H interstitial at the TiGe<sub>2</sub>(010)/Ge(001) interface, at a coverage of 1.24 × 10¹⁴ atoms cm⁻²
functional: DFT-r2SCAN
remark: another sort of site lies lower; the Fermi level reaches a band edge; an idealized interface; this method failed its lab check
electron barrier: 0.33 eV
hole barrier: 0.02 eV

LaRu<sub>2</sub>(111) contact to HgCdTe<sub>2</sub>(001) [zincblende (100)]
functional: r2SCAN+rVV10 with HSE06 band edges
remark: this method failed a lab check: a barrier's change between two metals on one substrate
electron barrier: -0.42 eV
hole barrier: 0.85 eV

Tm deposited on In<sub>2</sub>AsP(001)
functional: r2SCAN with HSE06 band edges
remark: this method failed a lab check: a barrier's change between two contacts on one III–V crystal; this method failed a lab check: a barrier's change between two nitrides or other such compounds on Si or Ge; 4f levels left out
electron barrier: -0.26 eV
hole barrier: 1.01 eV

Sn(110) contact to B<sub>4</sub>C(010)
functional: r2SCAN+rVV10 with HSE06 band edges
remark: this method failed a lab check: a barrier's change between two metals on one substrate
electron barrier: 1.90 eV
hole barrier: 1.88 eV

Ba deposited on AlN(000-1)
functional: r2SCAN with HSE06 band edges
remark: this method failed its lab check
electron barrier: 3.45 eV
hole barrier: 2.15 eV

4H-SiC–amorphous B<sub>0.7</sub>Sc<sub>0.3</sub>O<sub>1.5</sub> interface
functional: r2SCAN with hybrid band edges
remark: a learned potential made the glass; this method failed a lab check: barrier for electrons
electron barrier: 1.803 eV

P6/mmm HfB2(10-11) on I41/amd TbAsO4(110)
functional: r2SCAN+rVV10 with HSE06 band edges
remark: this method failed a lab check: a barrier's change between two metals on one substrate; 4f levels left out
electron barrier: 2.16 eV
hole barrier: 3.84 eV

GaN–amorphous Nb<sub>0.8</sub>Zr<sub>0.2</sub>O<sub>2.4</sub> interface
functional: r2SCAN with hybrid band edges
remark: a learned potential made the glass; this method failed a lab check: barrier for electrons
electron barrier: 0.879 eV

film of Ni(001) on Al-ended LiAlO<sub>2</sub>(101) (γ-LiAlO2 structure)
functional: r2SCAN+rVV10 with HSE06 band edges
electron barrier: 3.24 eV

film of Ir(001) on Sr-ended SrSnO<sub>3</sub>(010) (orthorhombic perovskite structure)
functional: r2SCAN+rVV10 with HSE06 band edges
electron barrier: 0.86 eV

ErGa2 on α-Ga2O3(0001)
functional: r2SCAN with HSE06 band edges
remark: this method failed its lab check; 4f levels left out
electron barrier: 0.01 eV
hole barrier: 4.61 eV

NiB(010) contact to InSe(0001) (P-6m2)
functional: r2SCAN+rVV10 with HSE06 band edges
remark: this method failed a lab check: a barrier's change between two metals on one substrate
electron barrier: 0.05 eV
hole barrier: 1.05 eV

ScAs deposited on AlP(110)
functional: r2SCAN with HSE06 band edges
remark: this method failed a lab check: a barrier's change between two contacts on one III–V crystal; this method failed a lab check: a barrier's change between two nitrides or other such compounds on Si or Ge
electron barrier: 0.96 eV
hole barrier: 1.29 eV

Pm-3m RuAl(110) on P21/m TiS3(001)
functional: r2SCAN+rVV10 with HSE06 band edges
remark: this method failed a lab check: a barrier's change between two metals on one substrate
electron barrier: 0.15 eV
hole barrier: 0.94 eV

WSSe monolayer (Se side down) contacted by Ti(10-11)
functional: r2SCAN+rVV10 with HSE06 band edges
remark: this method failed a lab check: a barrier's change between two contacts, against spectra
electron barrier: 0.849 eV
hole barrier: 1.081 eV

VB(010) contact to AgGaSe<sub>2</sub>(101)
functional: r2SCAN+rVV10 with HSE06 band edges
remark: this method failed a lab check: a barrier's change between two metals on one substrate
electron barrier: 0.24 eV
hole barrier: 1.15 eV